Crystal  Symmetry  System  Theory  Remark  Result
sulfur diffusion along the coincidence-site-lattice interface between copper (111) and nitrogen-terminated TiN(111)  -  commensurate 4:3 interface supercell, rotated 30°, TiN strained -2.4%/-2.4%  RPBE  the same calculation in r2SCAN missed its lab check; an idealized interface  energy of substitutional S above the most favourable S configuration there 0.04 eV; relative energy of the substitutional S–vacancy pair on Cu sites, referenced to the most stable S state there 0.00 eV
rock salt-type GaN:Cr (16.7% of cations)  -  unstressed, disorder represented by a single Ga₄₀Cr₈N₄₈ quasirandom cell  r²SCAN  the same calculation in r2SCAN+rVV10 missed its lab check; an electronic state is unsure  energy relative to the wurtzite phase 563.5 meV per formula unit
SiH₃-GeH₃ + NH₄⁺/F⁻ (aqueous Si–Ge cleavage, SiGe cluster model)  -  reactants plus 3 explicit H2O, preformed etchant complex conc. 1 M, associative mechanism  ωB97M-V/SMD//B3LYP-D4  this method missed its lab check; no saddle was found, so a constrained structure stands in for it  electronic energy of the second saddle point (Si-Ge breaking) relative to the separated-reactant asymptote 21.3 kJ mol⁻¹; TS3 electronic energy referenced to the free reactants (Si-O bond-forming step) 21.9 kJ mol⁻¹
Ru  P63/mmc  W-H pair (W on Ru's site and interstitial H), 96-site supercell  PBEsol on rescaled r2SCAN geometries  not checked against measurements; only an order of magnitude, with no vibrational entropy  log₁₀ Keq for the pairing reaction X + Y ⇌ XY at 100 °C (dilute limit, concentrations normalized per host atom) 1.5; log₁₀ Keq for the pairing reaction X + Y ⇌ XY at 400 °C (dilute limit, concentrations normalized per host atom) 1.4
F transfer from adsorbed SiFN(CH₃)₂ to the Ni/Si-terminated NiSi(010) surface (unit cell with b < a < c) to give SiN(CH₃)₂* and F*  -  -  rev-vdW-DF2  not checked against measurements  energy of reaction with all species adsorbed separately 0.11 eV
ZnEt2 adsorbed on fluorinated anatase TiO2(001), with 4.7 terminal F per nm²  -  adsorbed as the whole molecule, 0.78 per square nanometre  r2SCAN+rVV10  not checked against measurements; the real surface's reconstruction is left out  E_ads (negative for stable adsorption) -0.86 eV
the reaction MoO2I* → MoO2* + I* on Mo/Si-terminated tetragonal MoSi2(110)  -  -  RPBE//rev-vdW-DF2  the saddle has no imaginary mode on a rigid slab  activation energy from the adsorbed reactant 0.48 eV
gaseous Rh(thd)  -  name: (2,2,6,6-tetramethyl-3,5-heptanedionato)rhodium  binary-encounter-Bethe (BEB) theory on Hartree-Fock orbitals with an ωB97M-V threshold  not checked against measurements; a ground state's spin is unsure; spin-contaminated  total electron-impact ionization cross section Q_ion(8 eV) 0.184 Å²
4H-carborundum  -  silicon–aluminum defect pair (Si_C–Al_Si), 4H polytype, charge 0, spin 1/2, on the quasi-cubic site of C and the quasi-cubic site of Si, about C3v symmetry, nucleus: C with 4 Si at 1.87 to 1.89 Å, 5.86 Å from the atom with the most spin, mean of 6 alike  r2SCAN on HSE06 geometries  in a test radical the isotropic part was over 25% off the all-electron value  A_iso(¹³C) 2.51 MHz; dipolar part of the ¹³C hyperfine interaction, (A∥ − A_iso)/2 0.60 MHz
N on Si's site with added H near the interface of pseudomorphic Si0.75Ge0.25 on Si(001)  -  d_int = 7.9 Å (in Si₀.₇₅Ge₀.₂₅, from interface #1)  r²SCAN  one site in one model; the passivant doesn't stay bonded at the defect; not checked against measurements  energy gained by binding H, relative to interstitial H 8.3 Å into Si₀.₇₅Ge₀.₂₅, for EF at the Si₀.₇₅Ge₀.₂₅ valence-band edge 1.62 eV; binding energy (positive if bound) relative to interstitial H 8.3 Å into the Si₀.₇₅Ge₀.₂₅, Fermi level at mid-gap of Si₀.₇₅Ge₀.₂₅ 1.84 eV; Eb (positive = bound) vs. H_i at 8.3 Å depth in Si₀.₇₅Ge₀.₂₅, EF = E_CBM of Si₀.₇₅Ge₀.₂₅ 1.34 eV
rearranged fluorinated hex-La₂O₃(0001) carrying F and 6.7 adsorbed HF per nm²  -  removal of one surface atom as H2O(g), in-plane supercell area: 1.20 nm2  RPBE//r2SCAN+rVV10  not checked against measurements; a rebuilt layer, which a real surface needn't reach; an upper bound  ΔE_removal at the most favorable site found, with any ligands drawn from the surface 0.52 eV
CO₂ on hydroxylated monoclinic HfO₂(001) with 7.6 bridging OH per nm²  -  adsorbed as the whole molecule, 0.95 per square nanometre  r2SCAN+rVV10  not checked against measurements; a bond of the surface opens  E_ads (negative for stable adsorption) -0.73 eV